CuPt [Pm-3m, #221] was studied in DFT-LDA (remark: without LO-TO splitting), where its ω_max(Γ) equals 226 cm-1.
TaRbF3 [Pm-3m, #221] (-2.25% biaxial strain in the (001) plane) was studied in DFT-LDA (remark: without LO-TO splitting), where its ω_max(Γ) equals 559 cm-1.
Within DFT (r2SCAN), CuY2O2 [I4/mmm, #139] (remark: without LO-TO splitting) is found to have an ω_max(Γ) of 539 cm-1.
MgZn4Se3Te2 [R3m] was studied in DFT (PBEsol) (remark: without LO-TO splitting), where its ω_max(Γ) equals 284 cm-1.
Cr7Mn [I4/mmm, #139] was studied in DFT (PBEsol) (remark: doubtful; without LO-TO splitting), where its ω_max(Γ) equals 332 cm-1.
Within DFT (r2SCAN), GaAl6BN8 [P-4m2] (+2% biaxial strain in the (001) plane) (remark: without LO-TO splitting) is found to have an ω_max(Γ) of 830 cm-1.
Within DFT (PBEsol), PdFe4Ta [F-43m, #216] (remark: without LO-TO splitting) is found to have an ω_max(Γ) of 375 cm-1.
Within rigid-ion Morse (force field), Ni2GeO4 [Fd-3m] (-2% biaxial strain in the (001) plane) (remark: without LO-TO splitting) is found to have an ω_max(Γ) of 914 cm-1.